Simulation summary

With r²SCAN+SOC, we obtain for Hf2CSn (R-3m) a density of states within about 0.4 eV of the Fermi level of 0.434 states/eV per atom.
With r2SCAN, we obtain for substitutional chlorine on the phosphorus site (ClP) in trinickel phosphide (P1) (1 in 8) a density of states within about 0.4 eV of the Fermi level of 0.673 states/eV per atom.
With optB88-vdW, we obtain for a neutral interstitial nitrogen atom (N_i) in LaPt4Zn (F-43m) (24-atom cell) a density of states within about 0.4 eV of the Fermi level of 0.431 states/eV per atom.
With PBEsol, we obtain for a neutral nitrogen vacancy defect (VN) (next to 4 Cr, 1 Ti and 1 Zr) in CrTiZrN3 (I4mm) (30-atom cell) a density of states within about 0.4 eV of the Fermi level of 0.443 states/eV per atom, a spin polarisation near the Fermi level of -2.17 %, a net spin moment of the cell of 10.75 μB and a largest spin moment on one atom of 2.104 μB.
Calculations on MnAl2Si (P63/mmc) with HSE06 yield a density of states within about 0.4 eV of the Fermi level of 0.314 states/eV per atom.
Calculations on Cd substituting for Co in Co2FeAl (Fm-3m) (1 in 16) with PBEsol yield a density of states within about 0.4 eV of the Fermi level of 0.530 states/eV per atom, a spin polarisation near the Fermi level of -20.95 %, a net spin moment of the cell of 38.56 μB and a largest spin moment on one atom of 2.748 μB.
With r2SCAN, we obtain for substitutional zirconium on the lanthanum site (ZrLa) in LaIrAl6 (P4/mmm) (1 in 4) a density of states within about 0.4 eV of the Fermi level of 0.309 states/eV per atom.
With r²SCAN+D3(BJ)-ATM, we obtain for a neutral Sr interstitial in Sr2Zn4InAl3 (P-4m2) (30-atom cell) a density of states within about 0.4 eV of the Fermi level of 0.350 states/eV per atom.
Calculations on a neutral Ga-on-La antisite in LaAu2GaSi (P4/nmm) (40-atom cell) with r²SCAN+SOC yield a density of states within about 0.4 eV of the Fermi level of 0.374 states/eV per atom.
Calculations on a neutral calcium vacancy defect (VCa) in CaCu4In (F-43m) (24-atom cell) with PBEsol yield a density of states within about 0.4 eV of the Fermi level of 0.479 states/eV per atom.
Calculations on substitutional hafnium on the titanium site (HfTi) in Ti2PS2 (R-3m) (1 in 14) with optB88-vdW yield a density of states within about 0.4 eV of the Fermi level of 0.459 states/eV per atom.
With r2SCAN, we obtain for a neutral bismuth vacancy defect (VBi) (site 2 of 2) in Sc5SbBi4 (Immm) (30-atom cell) a density of states within about 0.4 eV of the Fermi level of 0.291 states/eV per atom.
Calculations on NiCuSn2 (Pmma) with r2SCAN yield a density of states within about 0.4 eV of the Fermi level of 0.461 states/eV per atom.
Calculations on a neutral zinc-on-rhodium antisite (ZnRh) (4-fold site) in La2Rh3ZnGe4 (P-4m2) (30-atom cell) with r2SCAN yield a density of states within about 0.4 eV of the Fermi level of 0.499 states/eV per atom.
With r²SCAN+rVV10, we obtain for a neutral copper vacancy defect (VCu) (site 5 of 5) in Cu14ZnIn (P4/mmm) (32-atom cell) a density of states within about 0.4 eV of the Fermi level of 0.288 states/eV per atom.
With r2SCAN, we obtain for TiTaAl4 (I-4m2) a density of states within about 0.4 eV of the Fermi level of 0.457 states/eV per atom.
With BEEF-vdW, we obtain for Mg3Y3AuAgCu (P3) a density of states within about 0.4 eV of the Fermi level of 0.812 states/eV per atom.
Calculations on NbRu3Al2 (P4/mmm) with BEEF-vdW yield a density of states within about 0.4 eV of the Fermi level of 0.473 states/eV per atom.
Calculations on a neutral antimony vacancy defect (VSb) (site 2 of 3) in Sb3AsTe3 (C2/m) (42-atom cell) with r2SCAN yield a density of states within about 0.4 eV of the Fermi level of 0.296 states/eV per atom.
With vdW-DF3-opt2, we obtain for AuCuInSn3 (P3m1) a density of states within about 0.4 eV of the Fermi level of 0.395 states/eV per atom.
Calculations on a neutral Ca vacancy (site 2 of 4) in Ca7Sn2GeN2 (Cmmm) (24-atom cell) with optB86b-vdW yield a density of states within about 0.4 eV of the Fermi level of 0.361 states/eV per atom.
Calculations on MgPd4In3 (I4/mmm) with N12 yield a density of states within about 0.4 eV of the Fermi level of 0.347 states/eV per atom.
With LDA, we obtain for Co3NiGe8 (C2) a density of states within about 0.4 eV of the Fermi level of 0.373 states/eV per atom.
Calculations on a neutral tellurium vacancy defect (VTe) (site 3 of 8) in HfZr2PtTe8 (P3m1) (36-atom cell) with r²SCAN+D3(BJ) yield a density of states within about 0.4 eV of the Fermi level of 0.369 states/eV per atom.